DFT results

Q: What does HSE06 ΔSCF on r2SCAN+rVV10 geometries give for a C atom (in C8H21HfN2O2; bonded to 2 H, N and C; one of 2 alike) of the adsorbed product of the step O-Hf(NEtMe)3* + glycol → O-Hf(NEtMe)2(OCH2CH2OH)* + HNEtMe (earlier: Hf(NEtMe)4 binds at O-H and loses NEtMe as HNEtMe) on SiO2(101) (α-cristobalite, single SiOH: 4.9 nm⁻²) (adsorbed at a surface density of 0.61 × 10¹⁴ per cm²) (remark: not checked against measurements; the product may have lower forms)?
A: The core-level C 1s binding-energy shift (relative to C bonded to 2 H, N and C in gaseous Hf(NEtMe)4) is -0.01 eV.

Task: estimate the r2SCAN ΔSCF on r2SCAN+rVV10 geometries result for a C atom (bonded to 3 C) of intact adsorbed Pt(MeCp)Me3 on clean (110) surface of molybdenum (adsorbed at a surface density of 0.89 × 10¹⁴ per cm²) (remark: not checked against measurements; partly dissociated, with a bond stretched by over 18%).
Answer: core-level C 1s binding-energy shift (relative to C bonded to 3 C and Pt in gaseous Pt(MeCp)Me3, after adding the adsorbate-free surface's work function) -2.02 eV, initial-state part of the C 1s shift (relative to C bonded to 3 C and Pt in gaseous Pt(MeCp)Me3, after adding the adsorbate-free surface's work function) 0.38 eV and final-state (screening) part of the C 1s shift (relative to C bonded to 3 C and Pt in gaseous Pt(MeCp)Me3, after adding the adsorbate-free surface's work function) -2.40 eV

Q: What does RPBE ΔSCF on r2SCAN+rVV10 geometries give for a C atom (bonded to 3 H and N; C-N 1.40 Å; one of 3 alike) of intact adsorbed Al(NMe2)3 on Ru(0001), with a quarter layer of O in hcp hollows (2×2) (coverage 0.99 per nm²) (remark: not checked against measurements)?
A: The core-level C 1s binding-energy shift (relative to C bonded to 3 H and N in gaseous Al(NMe2)3, after adding the adsorbate-free surface's work function) is -0.96 eV.

Q: What does PBEsol ΔSCF on r2SCAN+rVV10 geometries give for a C atom (bonded to 3 H and Si; one of 2 alike) of intact adsorbed SiMe2(NMe2)2 on amorphous HfO2 surface with OH at an areal density of 6.7 nm⁻² (adsorbed at a surface density of 0.84 × 10¹⁴ per cm²) (remark: not checked against measurements; one small patch, and a learned potential made the glass)?
A: The core-level C 1s binding-energy shift (relative to C bonded to 3 H and Si in gaseous SiMe2(NMe2)2) is -0.99 eV.

Q: What does PBEsol ΔSCF on r2SCAN+rVV10 geometries give for a C atom (bonded to H, N and C; one of 2 alike) of intact adsorbed pyridine on amorphous Al2O3 surface with OH at an areal density of 7.2 nm⁻² (adsorbed at a surface density of 0.90 × 10¹⁴ per cm²) (remark: not checked against measurements; one small patch, and a learned potential made the glass; the surface is metastable, as it has a lower form; less sure, as electrons probably drifted into a level that the hole pulls down)?
A: The core-level C 1s binding-energy shift (relative to C bonded to H, N and C in gaseous pyridine) is 0.11 eV.

Task: estimate the PBEsol ΔSCF on HSE06 geometries result for an added C atom (bonded to 1 C at 1.36 Å and 2 Si at 1.78 Å; 6.1 Å into the 4H-SiC from the interface at the C face (000-1) of 4H-SiC) at interstitial C (charge 0; spin moment 2 μB; 6.1 Å into the 4H-SiC from the interface at the C face (000-1) of 4H-SiC) in a stack of SiO2 on the {0001} faces of 4H-SiC (remark: atoms' shifts narrowly missed their lab check; one small model of the interface; the mean of any spin-split line).
Answer: core-level C 1s binding-energy shift (relative to the mean line inside the 4H-SiC without the defect) -0.42 eV

Task: estimate the HSE06 ΔSCF on r2SCAN+rVV10 geometries result for a C atom (bonded to H, 2 C and Co; one of 4 alike) of intact adsorbed CoCp(CO)2 on bare Si(100) in the p(2×2) buckled-dimer reconstruction (adsorbed at a surface density of 0.85 × 10¹⁴ per cm²) (remark: not checked against measurements; partly dissociated, with a bond stretched by over 18%; less sure, as electrons probably drifted into a level that the hole pulls down).
Answer: core-level C 1s binding-energy shift (relative to C bonded to H, 2 C and Co in gaseous CoCp(CO)2) -1.20 eV

Task: estimate the RPBE ΔSCF on r2SCAN+rVV10 geometries result for a C atom (bonded to H and 2 C, and to O of the surface) of intact adsorbed aniline on Ir(111)-(2×2) with 0.25 ML of O in fcc sites (adsorbed at a surface density of 0.98 × 10¹⁴ per cm²) (remark: not checked against measurements; a bond of the surface opens).
Answer: core-level C 1s binding-energy shift (relative to C bonded to H and 2 C in gaseous aniline, 1.39 and 1.39 Å from its heavy neighbours, after adding the adsorbate-free surface's work function) 1.16 eV